First-principles data

GaAs (gallium monoarsenide), O_As–Ga_As, charge 0, spin 1/2, about C1 symmetry, nucleus: As with 4 Ga at 2.46 to 2.52 Å, 3.77 Å from the atom with the most spin
functional: DD-PBE0 on HSE06 geometries
CQ(⁷⁵As): 31.0 MHz
site spin magnetisation (Voronoi-cell integration): 0.075 electrons